| Compound | Space group | Case | Method | Result |
|---|---|---|---|---|
| orthorhombic calcium azide | Fddd | - | r2SCANh, of the electrons alone, at long wavelengths | optical anisotropy Δn 0.372; refractive index (RI) 1.712 |
| MgC4N2H4Cl2 | Cmmm | - | r²SCAN | total magnetic moment per atom 0.00 μB/atom |
| BaZnF4 | Cmc21 | - | HSE | calculated direct band gap 7.16 eV; calculated Eg^SOC 7.16 eV |
| monoclinic Ti9SnO20 | C2/m | - | an optimally tuned hybrid (PBE-based) | tuned short-range exact-exchange mixing parameter 22.5 %; spread of the Wannier function used for tuning 1.05 Å² |
| Ag2BeSnSe4 | I-4 | - | an optimally tuned hybrid (PBE-based) | tuned short-range exact-exchange mixing parameter 31.0 %; spread of the Wannier function used for tuning 2.43 Å² |
| trigonal K4Hf5O12 | P-3m1 | - | Boltzmann equation in the hybrid HSE06 | proportion of lattice thermal conductivity due to interband phonon tunnelling at 300 K (Boltzmann transport, HSE06) 11.35 %; max-to-min anisotropy ratio of the phonon thermal conductivity at 300 K from HSE06 BTE calculations 1.32; smallest principal value of the HSE06 BTE lattice thermal conductivity tensor at 300 K 3.82 W/(m·K); mean relative phonon linewidth at 300 K (HSE06) 2.5 %; average lattice thermal conductivity at 300 K (HSE06) 4.63 W/(m·K) |
| monoclinic praseodymium diphosphide | P21/c | - | r2SCAN+rVV10 | average volume per atom 22.0 Å^3/atom |
| La2GdSi2 | P4/mbm | (001) surface | r²SCAN | surface energy per unit area 1.18 J m-2 |